Relaxed structures from a DFT study of adsorbed atomic N on the (111) surface of Ir (Fm-3m); unreconstructed, with the B step (close-packed, with a triangular microfacet), on the vicinal (332) surface with terraces 12.5 Å wide, one N per 8.1 Å of step

They can include metastable forms, forms that only their symmetry keeps from distorting, and reference structures, such as a clean host or a free molecule. Many lattices were held, and may come from another functional.

A slab (81 Ir and 1 N atoms), relaxed in PBEsol with the first 39 atoms held:
82
Lattice="8.1361 0 0 0 12.7206 0 0 0 24.6" pbc="T T F"
Ir 1.356 8.095 5.485
Ir 4.068 8.095 5.485
Ir 6.78 8.095 5.485
Ir 0 10.408 5.894
Ir 2.712 10.408 5.894
Ir 5.424 10.408 5.894
Ir 1.356 0 6.303
Ir 4.068 0 6.303
Ir 6.78 0 6.303
Ir 0 2.313 6.711
Ir 2.712 2.313 6.711
Ir 5.424 2.313 6.711
Ir 1.356 4.626 7.12
Ir 4.068 4.626 7.12
Ir 6.78 4.626 7.12
Ir 0 6.939 7.529
Ir 2.712 6.939 7.529
Ir 5.424 6.939 7.529
Ir 1.356 9.251 7.938
Ir 4.068 9.251 7.938
Ir 6.78 9.251 7.938
Ir 0 11.564 8.347
Ir 2.712 11.564 8.347
Ir 5.424 11.564 8.347
Ir 1.356 1.156 8.756
Ir 4.068 1.156 8.756
Ir 6.78 1.156 8.756
Ir 0 3.469 9.165
Ir 2.712 3.469 9.165
Ir 5.424 3.469 9.165
Ir 1.356 5.782 9.573
Ir 4.068 5.782 9.573
Ir 6.78 5.782 9.573
Ir 0 8.095 9.982
Ir 2.712 8.095 9.982
Ir 5.424 8.095 9.982
Ir 1.356 10.408 10.391
Ir 4.068 10.408 10.391
Ir 6.78 10.408 10.391
Ir 2.719 12.718 10.78
Ir 5.424 12.717 10.777
Ir 8.129 12.718 10.78
Ir 1.356 2.314 11.196
Ir 4.07 2.313 11.206
Ir 6.779 2.313 11.206
Ir 2.713 4.608 11.619
Ir 5.424 4.609 11.621
Ir 8.135 4.608 11.619
Ir 1.356 6.901 12.016
Ir 4.07 6.901 12.027
Ir 6.778 6.901 12.027
Ir 0.009 9.243 12.427
Ir 2.703 9.243 12.427
Ir 5.424 9.237 12.417
Ir 1.356 11.561 12.783
Ir 4.057 11.551 12.836
Ir 6.791 11.551 12.836
Ir 0.009 1.116 13.217
Ir 2.703 1.116 13.217
Ir 5.424 1.128 13.194
Ir 1.356 3.446 13.615
Ir 4.067 3.451 13.623
Ir 6.781 3.451 13.623
Ir 2.719 5.817 14.14
Ir 5.424 5.826 14.14
Ir 8.129 5.817 14.14
Ir 1.356 8.065 14.411
Ir 4.065 8.107 14.426
Ir 6.783 8.107 14.426
Ir 5.424 10.396 14.835
Ir 2.768 10.364 14.882
Ir 8.08 10.364 14.882
Ir 4.111 0.029 15.223
Ir 6.738 0.029 15.223
Ir 1.356 0.038 15.3
Ir 0.001 2.283 15.629
Ir 2.711 2.283 15.629
Ir 5.424 2.29 15.623
Ir 1.356 4.505 15.979
Ir 4.065 4.507 15.982
Ir 6.784 4.507 15.982
N 1.356 10.968 16.091

A slab (81 Ir and 1 N atoms), relaxed in PBEsol with the first 39 atoms held:
82
Lattice="8.1361 0 0 0 12.7206 0 0 0 24.6" pbc="T T F"
Ir 1.356 8.095 5.485
Ir 4.068 8.095 5.485
Ir 6.78 8.095 5.485
Ir 0 10.408 5.894
Ir 2.712 10.408 5.894
Ir 5.424 10.408 5.894
Ir 1.356 0 6.303
Ir 4.068 0 6.303
Ir 6.78 0 6.303
Ir 0 2.313 6.711
Ir 2.712 2.313 6.711
Ir 5.424 2.313 6.711
Ir 1.356 4.626 7.12
Ir 4.068 4.626 7.12
Ir 6.78 4.626 7.12
Ir 0 6.939 7.529
Ir 2.712 6.939 7.529
Ir 5.424 6.939 7.529
Ir 1.356 9.251 7.938
Ir 4.068 9.251 7.938
Ir 6.78 9.251 7.938
Ir 0 11.564 8.347
Ir 2.712 11.564 8.347
Ir 5.424 11.564 8.347
Ir 1.356 1.156 8.756
Ir 4.068 1.156 8.756
Ir 6.78 1.156 8.756
Ir 0 3.469 9.165
Ir 2.712 3.469 9.165
Ir 5.424 3.469 9.165
Ir 1.356 5.782 9.573
Ir 4.068 5.782 9.573
Ir 6.78 5.782 9.573
Ir 0 8.095 9.982
Ir 2.712 8.095 9.982
Ir 5.424 8.095 9.982
Ir 1.356 10.408 10.391
Ir 4.068 10.408 10.391
Ir 6.78 10.408 10.391
Ir 0 12.714 10.781
Ir 2.714 12.719 10.784
Ir 5.422 12.719 10.784
Ir 1.357 2.313 11.203
Ir 4.068 2.329 11.182
Ir 6.779 2.313 11.203
Ir 0 4.614 11.622
Ir 2.71 4.61 11.623
Ir 5.426 4.61 11.623
Ir 1.357 6.903 12.026
Ir 4.068 6.898 12.021
Ir 6.779 6.903 12.026
Ir 0 9.245 12.417
Ir 2.708 9.235 12.415
Ir 5.428 9.235 12.415
Ir 1.351 11.558 12.823
Ir 4.068 11.561 12.827
Ir 6.785 11.558 12.823
Ir 0 1.123 13.202
Ir 2.709 1.123 13.205
Ir 5.428 1.123 13.205
Ir 1.358 3.442 13.621
Ir 4.068 3.448 13.614
Ir 6.778 3.442 13.621
Ir 0 5.824 14.141
Ir 2.715 5.833 14.145
Ir 5.421 5.833 14.145
Ir 1.346 8.126 14.419
Ir 4.068 8.107 14.418
Ir 6.79 8.126 14.419
Ir 2.755 10.377 14.812
Ir 5.381 10.377 14.812
Ir 0 10.362 14.924
Ir 4.068 0.002 15.218
Ir 1.381 12.709 15.327
Ir 6.755 12.709 15.327
Ir 0 2.33 15.631
Ir 2.706 2.267 15.613
Ir 5.43 2.267 15.613
Ir 1.369 4.508 15.976
Ir 4.068 4.493 15.978
Ir 6.767 4.508 15.976
N 0 11.739 16.332

A slab (81 Ir and 1 N atoms), relaxed in PBEsol with the first 39 atoms held:
82
Lattice="8.1361 0 0 0 12.7206 0 0 0 24.6" pbc="T T F"
Ir 1.356 8.095 5.485
Ir 4.068 8.095 5.485
Ir 6.78 8.095 5.485
Ir 0 10.408 5.894
Ir 2.712 10.408 5.894
Ir 5.424 10.408 5.894
Ir 1.356 0 6.303
Ir 4.068 0 6.303
Ir 6.78 0 6.303
Ir 0 2.313 6.711
Ir 2.712 2.313 6.711
Ir 5.424 2.313 6.711
Ir 1.356 4.626 7.12
Ir 4.068 4.626 7.12
Ir 6.78 4.626 7.12
Ir 0 6.939 7.529
Ir 2.712 6.939 7.529
Ir 5.424 6.939 7.529
Ir 1.356 9.251 7.938
Ir 4.068 9.251 7.938
Ir 6.78 9.251 7.938
Ir 0 11.564 8.347
Ir 2.712 11.564 8.347
Ir 5.424 11.564 8.347
Ir 1.356 1.156 8.756
Ir 4.068 1.156 8.756
Ir 6.78 1.156 8.756
Ir 0 3.469 9.165
Ir 2.712 3.469 9.165
Ir 5.424 3.469 9.165
Ir 1.356 5.782 9.573
Ir 4.068 5.782 9.573
Ir 6.78 5.782 9.573
Ir 0 8.095 9.982
Ir 2.712 8.095 9.982
Ir 5.424 8.095 9.982
Ir 1.356 10.408 10.391
Ir 4.068 10.408 10.391
Ir 6.78 10.408 10.391
Ir 0 12.717 10.773
Ir 2.712 12.713 10.777
Ir 5.424 12.713 10.777
Ir 1.356 2.315 11.201
Ir 4.068 2.313 11.2
Ir 6.78 2.315 11.201
Ir 0 4.611 11.617
Ir 2.71 4.613 11.623
Ir 5.426 4.613 11.623
Ir 1.359 6.912 12.033
Ir 4.068 6.903 12.032
Ir 6.777 6.912 12.033
Ir 0 9.241 12.404
Ir 2.712 9.235 12.408
Ir 5.424 9.235 12.408
Ir 1.358 11.551 12.822
Ir 4.068 11.551 12.821
Ir 6.778 11.551 12.822
Ir 0 1.126 13.201
Ir 2.712 1.129 13.203
Ir 5.425 1.129 13.203
Ir 4.068 3.445 13.621
Ir 1.35 3.462 13.624
Ir 6.786 3.462 13.624
Ir 0 5.803 14.193
Ir 2.743 5.796 14.159
Ir 5.394 5.796 14.159
Ir 4.068 8.124 14.417
Ir 1.372 8.121 14.511
Ir 6.765 8.121 14.511
Ir 2.707 10.394 14.81
Ir 5.429 10.394 14.81
Ir 0 10.457 14.821
Ir 1.364 12.713 15.219
Ir 4.068 12.717 15.221
Ir 6.772 12.713 15.219
Ir 0 2.26 15.62
Ir 2.709 2.252 15.622
Ir 5.427 2.252 15.622
N 0 7.248 15.62
Ir 1.381 4.448 16.019
Ir 6.755 4.448 16.019
Ir 4.068 4.466 16.004

A slab (81 Ir and 1 N atoms), relaxed in PBEsol with the first 39 atoms held:
82
Lattice="8.1361 0 0 0 12.7206 0 0 0 24.6" pbc="T T F"
Ir 1.356 8.095 5.485
Ir 4.068 8.095 5.485
Ir 6.78 8.095 5.485
Ir 0 10.408 5.894
Ir 2.712 10.408 5.894
Ir 5.424 10.408 5.894
Ir 1.356 0 6.303
Ir 4.068 0 6.303
Ir 6.78 0 6.303
Ir 0 2.313 6.711
Ir 2.712 2.313 6.711
Ir 5.424 2.313 6.711
Ir 1.356 4.626 7.12
Ir 4.068 4.626 7.12
Ir 6.78 4.626 7.12
Ir 0 6.939 7.529
Ir 2.712 6.939 7.529
Ir 5.424 6.939 7.529
Ir 1.356 9.251 7.938
Ir 4.068 9.251 7.938
Ir 6.78 9.251 7.938
Ir 0 11.564 8.347
Ir 2.712 11.564 8.347
Ir 5.424 11.564 8.347
Ir 1.356 1.156 8.756
Ir 4.068 1.156 8.756
Ir 6.78 1.156 8.756
Ir 0 3.469 9.165
Ir 2.712 3.469 9.165
Ir 5.424 3.469 9.165
Ir 1.356 5.782 9.573
Ir 4.068 5.782 9.573
Ir 6.78 5.782 9.573
Ir 0 8.095 9.982
Ir 2.712 8.095 9.982
Ir 5.424 8.095 9.982
Ir 1.356 10.408 10.391
Ir 4.068 10.408 10.391
Ir 6.78 10.408 10.391
Ir 2.713 12.714 10.779
Ir 5.424 12.715 10.78
Ir 8.135 12.714 10.779
Ir 1.356 2.306 11.198
Ir 4.071 2.315 11.205
Ir 6.777 2.315 11.205
Ir 2.719 4.616 11.625
Ir 5.424 4.613 11.629
Ir 8.129 4.616 11.625
Ir 1.356 6.902 12.021
Ir 4.071 6.91 12.021
Ir 6.777 6.91 12.021
Ir -0.001 9.23 12.413
Ir 2.713 9.23 12.413
Ir 5.424 9.234 12.413
Ir 1.356 11.547 12.817
Ir 4.069 11.554 12.825
Ir 6.779 11.554 12.825
Ir 0.009 1.137 13.228
Ir 2.703 1.137 13.228
Ir 5.424 1.123 13.209
Ir 4.051 3.438 13.637
Ir 6.797 3.438 13.637
Ir 1.356 3.459 13.59
Ir 5.424 5.829 14.118
Ir 0.003 5.815 14.152
Ir 2.709 5.815 14.152
Ir 1.356 8.112 14.418
Ir 4.067 8.114 14.421
Ir 6.781 8.114 14.421
Ir 2.717 10.391 14.818
Ir 5.424 10.389 14.817
Ir 8.131 10.391 14.818
Ir 1.356 12.654 15.21
Ir 4.073 12.698 15.232
Ir 6.775 12.698 15.232
Ir 5.424 2.282 15.639
Ir 2.77 2.205 15.698
Ir 8.078 2.205 15.698
Ir 4.107 4.532 15.977
Ir 6.741 4.532 15.977
Ir 1.356 4.557 16.008
N 1.356 2.822 16.9

A slab (81 Ir and 1 N atoms), relaxed in PBEsol with the first 39 atoms held:
82
Lattice="8.1361 0 0 0 12.7206 0 0 0 24.6" pbc="T T F"
Ir 1.356 8.095 5.485
Ir 4.068 8.095 5.485
Ir 6.78 8.095 5.485
Ir 0 10.408 5.894
Ir 2.712 10.408 5.894
Ir 5.424 10.408 5.894
Ir 1.356 0 6.303
Ir 4.068 0 6.303
Ir 6.78 0 6.303
Ir 0 2.313 6.711
Ir 2.712 2.313 6.711
Ir 5.424 2.313 6.711
Ir 1.356 4.626 7.12
Ir 4.068 4.626 7.12
Ir 6.78 4.626 7.12
Ir 0 6.939 7.529
Ir 2.712 6.939 7.529
Ir 5.424 6.939 7.529
Ir 1.356 9.251 7.938
Ir 4.068 9.251 7.938
Ir 6.78 9.251 7.938
Ir 0 11.564 8.347
Ir 2.712 11.564 8.347
Ir 5.424 11.564 8.347
Ir 1.356 1.156 8.756
Ir 4.068 1.156 8.756
Ir 6.78 1.156 8.756
Ir 0 3.469 9.165
Ir 2.712 3.469 9.165
Ir 5.424 3.469 9.165
Ir 1.356 5.782 9.573
Ir 4.068 5.782 9.573
Ir 6.78 5.782 9.573
Ir 0 8.095 9.982
Ir 2.712 8.095 9.982
Ir 5.424 8.095 9.982
Ir 1.356 10.408 10.391
Ir 4.068 10.408 10.391
Ir 6.78 10.408 10.391
Ir 2.713 12.714 10.777
Ir 5.424 12.716 10.779
Ir 8.135 12.714 10.777
Ir 1.356 2.311 11.192
Ir 4.071 2.313 11.201
Ir 6.777 2.313 11.201
Ir 0.003 4.605 11.618
Ir 2.709 4.605 11.618
Ir 5.424 4.614 11.624
Ir 1.356 6.918 11.997
Ir 4.065 6.902 12.036
Ir 6.783 6.902 12.036
Ir 0.009 9.232 12.427
Ir 2.703 9.232 12.427
Ir 5.424 9.244 12.4
Ir 1.356 11.564 12.824
Ir 4.063 11.553 12.821
Ir 6.785 11.553 12.821
Ir 2.719 1.126 13.212
Ir 5.424 1.134 13.212
Ir 8.129 1.126 13.212
Ir 1.356 3.415 13.611
Ir 4.059 3.464 13.627
Ir 6.789 3.464 13.627
Ir 2.766 5.813 14.118
Ir 8.082 5.813 14.118
Ir 5.424 5.84 14.194
Ir 4.108 8.157 14.424
Ir 6.74 8.157 14.424
Ir 1.356 8.158 14.516
Ir 0.004 10.415 14.824
Ir 2.708 10.415 14.824
Ir 5.424 10.424 14.819
Ir 1.356 0.003 15.228
Ir 4.073 12.709 15.224
Ir 6.775 12.709 15.224
N 1.356 6.414 15.475
Ir 5.424 2.242 15.628
Ir 0.01 2.28 15.627
Ir 2.702 2.28 15.627
Ir 1.356 4.485 16.028
Ir 4.114 4.455 16.018
Ir 6.735 4.455 16.018

A slab (81 Ir and 1 N atoms), relaxed in PBEsol with the first 39 atoms held:
82
Lattice="8.1361 0 0 0 12.7206 0 0 0 24.6" pbc="T T F"
Ir 1.356 8.095 5.485
Ir 4.068 8.095 5.485
Ir 6.78 8.095 5.485
Ir 0 10.408 5.894
Ir 2.712 10.408 5.894
Ir 5.424 10.408 5.894
Ir 1.356 0 6.303
Ir 4.068 0 6.303
Ir 6.78 0 6.303
Ir 0 2.313 6.711
Ir 2.712 2.313 6.711
Ir 5.424 2.313 6.711
Ir 1.356 4.626 7.12
Ir 4.068 4.626 7.12
Ir 6.78 4.626 7.12
Ir 0 6.939 7.529
Ir 2.712 6.939 7.529
Ir 5.424 6.939 7.529
Ir 1.356 9.251 7.938
Ir 4.068 9.251 7.938
Ir 6.78 9.251 7.938
Ir 0 11.564 8.347
Ir 2.712 11.564 8.347
Ir 5.424 11.564 8.347
Ir 1.356 1.156 8.756
Ir 4.068 1.156 8.756
Ir 6.78 1.156 8.756
Ir 0 3.469 9.165
Ir 2.712 3.469 9.165
Ir 5.424 3.469 9.165
Ir 1.356 5.782 9.573
Ir 4.068 5.782 9.573
Ir 6.78 5.782 9.573
Ir 0 8.095 9.982
Ir 2.712 8.095 9.982
Ir 5.424 8.095 9.982
Ir 1.356 10.408 10.391
Ir 4.068 10.408 10.391
Ir 6.78 10.408 10.391
Ir 0 12.713 10.774
Ir 2.709 12.717 10.776
Ir 5.427 12.717 10.776
Ir 1.356 2.31 11.197
Ir 4.068 2.318 11.196
Ir 6.78 2.31 11.197
Ir 0 4.607 11.623
Ir 2.713 4.616 11.633
Ir 5.423 4.616 11.633
Ir 1.357 6.901 12.036
Ir 4.068 6.917 12.01
Ir 6.779 6.901 12.036
Ir 0 9.239 12.42
Ir 2.711 9.235 12.414
Ir 5.425 9.235 12.414
Ir 4.068 11.548 12.816
Ir 1.354 11.557 12.826
Ir 6.782 11.557 12.826
Ir 0 1.145 13.221
Ir 2.711 1.122 13.2
Ir 5.425 1.122 13.2
Ir 4.068 3.449 13.615
Ir 1.356 3.451 13.624
Ir 6.78 3.451 13.624
Ir 0 5.815 14.102
Ir 2.711 5.839 14.149
Ir 5.425 5.839 14.149
Ir 1.356 8.119 14.423
Ir 4.068 8.132 14.427
Ir 6.78 8.119 14.423
Ir 0 10.403 14.819
Ir 2.709 10.401 14.819
Ir 5.427 10.401 14.819
Ir 1.349 0.009 15.221
Ir 6.787 0.009 15.221
Ir 4.068 12.695 15.22
Ir 2.76 2.232 15.609
Ir 5.376 2.232 15.609
Ir 0 2.251 15.755
Ir 1.407 4.465 16.036
Ir 4.068 4.493 15.972
Ir 6.729 4.465 16.036
N 0 3.713 17.155

A slab (81 Ir and 1 N atoms), relaxed in PBEsol with the first 39 atoms held:
82
Lattice="8.1361 0 0 0 12.7206 0 0 0 24.6" pbc="T T F"
Ir 1.356 8.095 5.485
Ir 4.068 8.095 5.485
Ir 6.78 8.095 5.485
Ir 0 10.408 5.894
Ir 2.712 10.408 5.894
Ir 5.424 10.408 5.894
Ir 1.356 0 6.303
Ir 4.068 0 6.303
Ir 6.78 0 6.303
Ir 0 2.313 6.711
Ir 2.712 2.313 6.711
Ir 5.424 2.313 6.711
Ir 1.356 4.626 7.12
Ir 4.068 4.626 7.12
Ir 6.78 4.626 7.12
Ir 0 6.939 7.529
Ir 2.712 6.939 7.529
Ir 5.424 6.939 7.529
Ir 1.356 9.251 7.938
Ir 4.068 9.251 7.938
Ir 6.78 9.251 7.938
Ir 0 11.564 8.347
Ir 2.712 11.564 8.347
Ir 5.424 11.564 8.347
Ir 1.356 1.156 8.756
Ir 4.068 1.156 8.756
Ir 6.78 1.156 8.756
Ir 0 3.469 9.165
Ir 2.712 3.469 9.165
Ir 5.424 3.469 9.165
Ir 1.356 5.782 9.573
Ir 4.068 5.782 9.573
Ir 6.78 5.782 9.573
Ir 0 8.095 9.982
Ir 2.712 8.095 9.982
Ir 5.424 8.095 9.982
Ir 1.356 10.408 10.391
Ir 4.068 10.408 10.391
Ir 6.78 10.408 10.391
Ir 0 12.717 10.781
Ir 2.712 12.719 10.786
Ir 5.424 12.717 10.781
Ir 1.355 2.309 11.189
Ir 4.07 2.309 11.189
Ir 6.78 2.316 11.203
Ir 2.712 4.602 11.618
Ir 5.426 4.611 11.63
Ir 8.134 4.611 11.63
Ir 1.349 6.907 12.029
Ir 4.075 6.907 12.029
Ir 6.78 6.905 12.034
Ir -0.001 9.24 12.416
Ir 2.712 9.239 12.413
Ir 5.425 9.24 12.416
Ir 6.78 11.55 12.816
Ir 1.355 11.555 12.824
Ir 4.069 11.555 12.824
Ir 0.002 1.13 13.212
Ir 2.712 1.136 13.21
Ir 5.422 1.13 13.212
Ir 6.78 3.443 13.62
Ir 1.361 3.466 13.654
Ir 4.063 3.466 13.654
Ir 2.712 5.831 14.069
Ir 0.008 5.841 14.16
Ir 5.417 5.841 14.16
Ir 1.357 8.126 14.42
Ir 4.067 8.126 14.42
Ir 6.78 8.128 14.428
Ir 2.712 10.402 14.818
Ir 5.425 10.409 14.822
Ir 8.135 10.409 14.822
Ir 1.349 12.712 15.225
Ir 4.075 12.712 15.225
Ir 6.78 12.706 15.217
Ir 2.712 2.211 15.613
Ir 5.431 2.257 15.639
Ir 8.129 2.257 15.639
Ir 6.78 4.488 15.984
Ir 1.306 4.515 16.05
Ir 4.118 4.515 16.05
N 2.712 4.934 17.172
